Simulation summary

additional O atom in a-Ti42C17N41, mean of the supercells, without zero-point correction by PBEsol on rescaled r²SCAN geometries (remark: not checked against measurements; a most stable site has a host atom moved to another place, and a lower one may have been missed; a cell of the glass isn't fully settled; a learned potential made the glass) → solution energy E_sol at the lowest-energy site (per atom, referenced to triplet O2 gas) -3.90 eV
additional Cl atom in a-Al60Ti40, before zero-point correction, for one supercell, atom in its lowest-energy position 2.42 Å, 2.45 Å, 2.45 Å and 2.50 Å from four nearby Ti atoms by PBEsol on rescaled r²SCAN geometries (remark: not checked against measurements; a site's energy may be too low, if the glass itself settled; a most stable site has a host atom moved to another place, and a lower one may have been missed; a learned potential made the glass) → energy of solution per solute atom at the most favorable site with respect to gas-phase Cl2 -0.81 eV
additional N atom in a-W4N, single cell, most stable site, neighbours W 2.03, 2.06, 2.13, 2.14, 2.16 Å, no ZPE by PBEsol on rescaled r²SCAN geometries (remark: not checked against measurements; a learned potential made the glass) → energy of solution per solute atom at the most favorable site with respect to gas-phase N2 -1.57 eV
additional C atom in a-Mo2C, single cell, most stable site, neighbours Mo 1.99, 2.02, 2.10, 2.13, 2.16 Å, no ZPE by PBEsol on rescaled r²SCAN geometries (remark: not checked against measurements; a learned potential made the glass) → E_sol per atom at the most stable site, diamond reference -0.12 eV